{"compound": "reaction H₂O + SiH(OH)₂(GeH₃) → Si(OH)₃(GeH₃) + H₂ in aqueous solution", "system": "non-ionized species at 1 mol·L⁻¹ in pure water, solvent not modeled explicitly", "method": "ωB97M-V/SMD//B3LYP-D4", "remark": "checked against only a few measurements", "ΔG of reaction (25 °C) [kJ mol⁻¹]": -90.4, "change in electronic energy on reaction [kJ mol⁻¹]": -77.1}
{"compound": "amorphous InGaZnO4 of low density (5.53 g/cm³)", "system": "O atom (bonded to 1 In, 1 Ga and 1 Zn; 3.50 Å from the defect) at an O vacancy holding two H (charge 0; as two H on metals; the missing O was bonded to 1 Ga and 2 Zn; nearest metals Zn at 1.7 Å, Ga at 2.2 Å, Zn at 2.6 Å, Zn at 3.3 Å and Ga at 3.7 Å)", "method": "LAK on r2SCAN geometries", "remark": "such values missed their lab check; a learned potential made the glass; includes a lasting rearrangement of the glass", "¹⁷O quadrupolar coupling constant C_Q [MHz]": 4.47}
{"compound": "transition state of the gas-phase reaction CoCp(CO)2 + SiCl(OSiH3)3 → CoCl(CO)2 + Si(OSiH3)3(cyclo[CHCHCHCHCH])", "system": "singlet path; second reactant: a molecular model of a chloride; surface modeled: silica", "method": "ωB97X-D3(BJ)", "distance between the Co and C atoms of the bond being broken [Å]": 2.07, "order of the breaking cobalt-carbon bond from Mayer analysis": 2.12, "distance between the Si and Cl atoms of the bond being broken [Å]": 2.75, "order of the breaking silicon-chlorine bond from Mayer analysis": 0.34, "incipient Co–Cl bond distance [Å]": 3.19, "Mayer bond order of the incipient Co···Cl bond": 0.09}
{"compound": "clean m-HfO₂(1̄11)", "system": "surface O atom (bonded to 2 Hf, and to Hf of the adsorbate; level with the adsorbate-free surface's top heavy atom) beside the adsorbed product of the step Hf(NMe2)4 → Hf(NMe2)3* + NMe2*, adsorbed at an areal density of 0.76/nm²", "method": "r2SCAN+rVV10", "remark": "the product may have lower forms", "min. O-Hf bond distance [Å]": 2.06, "longest O-Hf bond distance [Å]": 2.20, "surface–adsorbate O–Hf bond length [Å]": 1.97}
{"compound": "[001] symmetric tilt GB Σ13(510) of fcc-Ag", "method": "PBEsol", "remark": "not checked against measurements", "separation energy [J/m2]": 1.73}
{"compound": "RuAl", "space_group": "#221", "system": "suspended (110)-oriented film, 1.9 nm in thickness,, 9 atomic planes, ordered array of 7.9 N adatoms per nm² on the upper surface", "method": "r2SCAN", "relaxed interlayer distance between layers 1 and 2 from the top [Å]": 2.159, "relaxed interlayer distance between layers 2 and 3 from the top [Å]": 2.099, "relaxed interlayer distance between layers 3 and 4 from the top [Å]": 2.115}
{"compound": "polar orthorhombic (Pca2_1) Hf₀.₅Zr₀.₅O₂, Al on 6.25% of cation sites, compensating O vacancies on 1.56% of O sites, uncompensated O vacancies on 3.12% of O sites", "system": "stress-free, one Hf₁₅Zr₁₅Al₂O₆₁ SQS, monodomain, 1 = long axis, 3 = polarization direction with fluorite as the nonpolar reference", "method": "r2SCAN", "remark": "not checked against measurements", "thin-film piezoelectric coefficient d33,f along c, substrate-clamped [pm/V]": -4.53}
{"compound": "gas-phase dissociative electron attachment e⁻ + GeMe2(iPr) → GeMe2⁻ + iPr", "method": "PBE0-D3(BJ)//ωB97X-D3(BJ)", "remark": "not checked against measurements", "thermodynamic threshold (T = 0 K) [eV]": 1.20}
{"compound": "monoclinic P21/c Hf₀.₅Zr₀.₅O₂ with 12.5% cation-site Ga doping and 3.12% of O sites vacant for charge compensation", "system": "epitaxially strained to the (111) plane of the polar phase at -2% biaxial strain, in its own lowest-energy orientation, single Hf₁₄Zr₁₄Ga₄O₆₂ SQS", "method": "PBEsol", "remark": "not checked against measurements", "tr(ε^S)/3 (static, relative)": 20.7, "low-frequency clamped dielectric constant normal to the film, long axis at about 55° and twofold axis at about 55° to the normal, normal within its acute angle": 20.9, "one third of the trace of the optical dielectric tensor": 5.00, "smallest principal static relative permittivity, strain-clamped": 16.6, "intermediate principal value of the clamped static dielectric tensor": 20.5, "largest principal low-frequency dielectric constant, clamped (fixed strain)": 25.1}
{"compound": "the reaction CH2CH(O)CHCH* → CH2CHO* + C2H2* on Mo(110)", "method": "r2SCAN+rVV10//rev-vdW-DF2", "remark": "not checked against measurements", "energy change of the surface reaction, each species adsorbed on its own [eV]": -1.12}
{"compound": "gas-phase reaction TiCl3(dmp) → TiCl3 + dmp", "system": "dmp: 3-dimethylaminopropyl", "method": "a collision-limit estimate on ωB97M-V//PBE0-D3(BJ)", "remark": "not checked against measurements; unsure, as CCSD(T) disagrees", "maximum possible log10 k∞ at 200 °C, k∞ in s⁻¹": -7.2, "maximum possible log10 k∞ at 300 °C, k∞ in s⁻¹": -2.3, "maximum possible log10 k∞ at 400 °C, k∞ in s⁻¹": 1.1}
{"compound": "solid Zr(C16H34N2O2)2 (C16H34N2O2 has SMILES CN(CCN(C)CC([O-])C(C)(C)C)CC([O-])C(C)(C)C)", "system": "molecular crystal, space group P-1, 2 formula units per primitive cell, an ordered model of a disordered crystal", "method": "rev-vdW-DF2", "average Zr–O bond length [Å]": 2.077, "average Zr–N bond length [Å]": 2.645, "smallest intermolecular H–H separation [Å]": 2.10, "shortest intermolecular d(C···H) [Å]": 2.71, "smallest intermolecular C–C separation [Å]": 3.45}